Q: What does r2SCAN give for TaSBr (F4̄3m)?
A: The bulk modulus B is 51 GPa.

Q: What does r2SCAN give for Sr₂Sn₃O₈ (strontium tin oxide) (P6₃mc)?
A: The DOS effective mass of electrons mde is 0.37 mₑ, the hole density-of-states effective mass is 16.84 mₑ, the smallest splitting between the lowest and next conduction bands near the conduction band minimum is 0.90 eV, the electron effective mass in the lightest direction is 0.32 mₑ, the m*e along the heaviest axis is 0.49 mₑ and the energy of the lowest opposite-spin conduction state above the conduction band minimum is 0.00 eV.

Task: estimate the r2SCAN result for HfTa₃C₂ (hafnium tantalum carbide) (P3̄m1).
Answer: formation energy -0.69 eV/atom

Q: What does r2SCAN give for Sr3Hf2O7 (Cmcm)?
A: The formation energy is -3.53 eV/atom.